Simulation summary

According to r2SCAN, a Ti dopant on a Sb site (site 3 of 3) in SbTe (P3̄m1, No. 164) (1/18 substitution) (remark: doubtful: it includes the strain energy of another functional's geometry) has a substitutional energy of 0.80 eV.
According to MS0, Fe₂NbZrP₂ (Pmn2₁, No. 31) (remark: doubtful: it includes the strain energy of another functional's geometry) has a ΔEf of -0.86 eV atom⁻¹.
At the r2SCAN level, Au substituting for Ru in NbRu2Cu (P4/mmm) (1 in 16) shows an a-axis length of 3.949 angstrom, a lattice parameter c of 3.619 angstrom, a mean distance between the dopant and its 12 nearest neighbours of 2.764 angstrom and a change in average atomic volume of 0.839 %.
According to PBEsol, the (100) surface plane of RuCs₂O₂Cl₄ (I4/mmm, No. 139) (14.5 Å thick layer) has an electron affinity of 5.12 eV.